Calculated properties

BaIrH₆ (R3̄m, no. 166) | r2SCAN | enthalpy of formation: -0.20 eV per atom
K2VI3F (Immm) | AM05 | enthalpy of formation: -1.52 eV per atom
Hf₃Ag₂AuZn₆ (Immm, no. 71) | HSE06 | enthalpy of formation: -0.10 eV per atom
CaPbZr₂O₆ (Imm2, no. 44) | r2SCAN+rVV10 | enthalpy of formation: -3.19 eV per atom
Mo₄Pt (R3̄m, no. 166) | PET-MAD-S 1.6 (machine-learned potential) | enthalpy of formation: 0.02 eV per atom
Co₂RhAl (P4/mmm, no. 123) | HSE06 | enthalpy of formation: -0.58 eV per atom
Mg₂Cu₃Si (R3̄m, no. 166) | r2SCAN+D3(BJ)-ATM | enthalpy of formation: -0.23 eV per atom
Y2CuAgSn (Amm2) | r2SCAN | enthalpy of formation: -0.50 eV per atom
Cs₂LiAg₃F₆ (C2, no. 5) | BLYP (remark: doubtful: it includes the strain energy of another functional's geometry) | enthalpy of formation: -1.94 eV per atom
Ca2Au (Cmce) | r2SCAN | enthalpy of formation: -0.52 eV per atom
CaLaRuNi (Amm2, no. 38) | LDA | enthalpy of formation: -0.08 eV per atom
In₅AsP₂SO₂ (Pmm2, no. 25) | MACE-MPA-0+D3(BJ) (machine-learned potential) | enthalpy of formation: -0.54 eV per atom
Nb₃CN₂ (Amm2, no. 38) | RPA@r2SCAN | enthalpy of formation: -0.88 eV per atom
NbCoGa₂ (P4/mmm, no. 123) | OFR2 (remark: doubtful: it includes the strain energy of another functional's geometry) | enthalpy of formation: -0.28 eV per atom
Al₃InTe₄ (I4̄2m, no. 121) | r2SCAN | enthalpy of formation: -0.12 eV per atom
BaPdZnAl (R3m, no. 160) | PET-OMat-S (machine-learned potential) | enthalpy of formation: -0.49 eV per atom